| Compound | Space group | System | Theory | Remark | Result | experiment |
|---|---|---|---|---|---|---|
| tetragonal ordered In0.5Ga0.5O | P4mm, #99 | - | rev-vdW-DF2 | - | average DOS within approximately ±0.2 eV of the Fermi level 0.242 states/eV per atom; average v_F 2.605 10⁵ m/s | - |
| orthorhombic Pt2AgCu5 | Cmmm, #65 | -1.5% (010) biaxial strain | PBE | doubtful | average DOS within approximately ±0.2 eV of the Fermi level 0.367 states/eV per atom | - |
| GaAl | P-3m1 | - | PBE | - | average DOS within approximately ±0.2 eV of the Fermi level 0.397 states/eV per atom | - |
| hexagonal YPdAl | P-62m, #189 | using the YCuAl cell parameters | LDA | - | average DOS within approximately ±0.2 eV of the Fermi level 0.692 states/eV per atom | - |
| VMoSe4 | - | free-standing 2D crystal | PBEsol | - | average DOS within approximately ±0.2 eV of the Fermi level 0.698 states/eV per atom; largest atomic spin magnetic moment 0.000 Bohr magnetons | - |
| cubic Fe4N | Pm-3m, #221 | - | PW91 | - | average DOS within approximately ±0.2 eV of the Fermi level 1.033 states/eV per atom; degree of spin polarisation around E_F -14.03 %; largest atomic spin magnetic moment 2.899 Bohr magnetons | ordered moment 2.98 μB (fcc, for Fe, 300 K, one of two Fe sublattices) |
| tetragonal Bi2MnAlO6 | P4/mmm, #123 | 8 GPa | PBE | - | average DOS within approximately ±0.2 eV of the Fermi level 0.187 states/eV per atom; degree of spin polarisation around E_F -16.00 %; largest atomic spin magnetic moment 2.875 Bohr magnetons | - |
| AuAg2In | P3m1 | - | PBE | - | average DOS within approximately ±0.2 eV of the Fermi level 0.236 states/eV per atom; average v_F 11.06 10⁵ m/s; ħω_p (directional average) 6.908 eV; in-plane Drude plasma frequency 6.761 eV; Drude plasma energy ħω_p along the c axis 7.194 eV; ⟨ρλ⟩ (orientational average) 12.31 10⁻¹⁶ Ω m² | - |